DFT results

Co3Ni4Al7 in P4mm; BLYP (remark: doubtful: it includes the strain energy of another functional's geometry); energy of formation -0.58 eV per atom